According to r2SCAN meta-GGA, the (10-10) face of Rh3 Y1 (R-3m, rhombohedral) has a specific surface energy of 2.00 J/m2.

At the r²SCAN+rVV10 level, the (2 0 1) face of Cd1 N6 Sn3 Zn2 (Pna2_1, orthorhombic) shows a specific surface energy of 1.76 J/m2.

At the r2SCAN meta-GGA level, the (101) surface of Ti2RuIr (P4/mmm) shows a specific surface energy of 2.36 J/m2.

According to r2SCAN meta-GGA, the (0001) surface of Zr8O3N6 (R-3m) has a specific surface energy of 0.10 J/m2.

At the r2SCAN meta-GGA level, the (1 -1 0) face of Nb38 O40 Ta1 (P1, triclinic) shows a specific surface energy of 1.68 J/m2.

At the DFT (PBEsol) level, the (1 1 1) face of Pd1 Sn2 (Fm-3m, cubic) shows a specific surface energy of 0.67 J/m2.

According to r2SCAN meta-GGA, the (10-10) face of Be3 N3 Ta1 (P-6m2, hexagonal) (remark: may be polar) has a specific surface energy of 2.56 J/m2.

According to r2SCAN meta-GGA, the (11-1) surface of Mg5PtV12O36 (P-1) has a specific surface energy of 0.75 J/m2.

At the r2SCAN meta-GGA level, the (1 0 1) face of Au1 Ni12 V1 Zn2 (I4/mmm, tetragonal) shows a specific surface energy of 2.18 J/m2.

According to r²SCAN+rVV10, the (01-15) face of As5 Ir7 Se8 Te3 (R3, rhombohedral) (remark: may be polar) has a specific surface energy of 1.43 J/m2.

At the r²SCAN+rVV10 level, the (1 0 1) face of Cr1 Gd1 S24 Sc22 Te12 (Pmm2, orthorhombic) shows a specific surface energy of 0.63 J/m2.

At the r2SCAN meta-GGA level, the (3 1 1) face of Cu1 Li2 Zn1 (Fm-3m, cubic) shows a specific surface energy of 0.81 J/m2.

According to r²SCAN+rVV10, the (1 1 0) face of S1 Se5 (C2, monoclinic) has a specific surface energy of 0.18 J/m2.

According to r2SCAN meta-GGA, the (1 0 -1) face of Cu27 Se16 (P2, monoclinic) has a specific surface energy of 0.34 J/m2.

At the r2SCAN meta-GGA level, the (0 0 1) face of Al1 N1 O6 Si2 Sr2 (P-42_1m, tetragonal) shows a specific surface energy of 1.41 J/m2.

According to DFT (PBEsol), the (1 1 0) face of V1 W1 (Fd-3m, cubic) has a specific surface energy of 3.20 J/m2.

According to r2SCAN meta-GGA, the (-1 1 1) face of Hf2 Rh7 Sb7 Ta4 (P1, triclinic) (remark: may be polar) has a specific surface energy of 1.78 J/m2.

According to r²SCAN+rVV10, the (101) surface of Sr2BeSb2 (Pnma) has a specific surface energy of 0.69 J/m2.

At the r2SCAN meta-GGA level, the (1 1 0) face of Al1 Li1 S4 Zn2 (Pc, monoclinic) shows a specific surface energy of 0.50 J/m2.

According to r2SCAN meta-GGA, the (3 1 0) face of Ir3 Y4 (I-43d, cubic) has a specific surface energy of 1.30 J/m2.

According to r2SCAN meta-GGA, the (1 1 1) face of O7 Ti1 V2 (C2, monoclinic) (remark: perhaps lowered by a distortion) has a specific surface energy of 0.64 J/m2.

At the r²SCAN+rVV10 level, the (1 1 2) face of Ag1 Ba4 F4 Li1 Na2 Te4 (P-4m2, tetragonal) shows a specific surface energy of 0.47 J/m2.

At the r2SCAN meta-GGA level, the (0001) face of Al4 C7 Sc2 Zr2 (P-3m1, trigonal) shows a specific surface energy of 1.17 J/m2.

According to r²SCAN+U, the (1 0 1) face of lithiophilite (LiMnPO4) has a specific surface energy of 0.73 J/m2.

According to r2SCAN meta-GGA, the (1 1 0) face of As6 Mg4 Pt1 Rh6 (Im-3m, cubic) has a specific surface energy of 1.34 J/m2.

According to r2SCAN meta-GGA, the (1 3 0) face of Ca2 Hf1 O4 (Pbam, orthorhombic) has a specific surface energy of 1.31 J/m2.

According to r2SCAN meta-GGA, the (0 0 1) face of B1 Nb11 Si11 Ta1 (Amm2, orthorhombic) has a specific surface energy of 1.79 J/m2.

According to r2SCAN meta-GGA, the (1 3 0) face of Ba4 Cu5 Fe1 O14 Y2 (Cmmm, orthorhombic) has a specific surface energy of 1.04 J/m2.

At the r2SCAN meta-GGA level, the (0 0 1) face of K1 O12 Si4 Ti2 (C2/m, monoclinic) shows a specific surface energy of 0.23 J/m2.

According to r2SCAN meta-GGA, the (0 1 1) face of Cu5 Sb4 Te5 (Imm2, orthorhombic) has a specific surface energy of 0.39 J/m2.

At the r²SCAN+rVV10 level, the (210) surface of FeB-type LaSi (Pnma) shows a specific surface energy of 1.05 J/m2.

According to r2SCAN meta-GGA, the (0001) face of S3 Tl2 (P3m1, trigonal) (remark: may be polar) has a specific surface energy of 0.07 J/m2.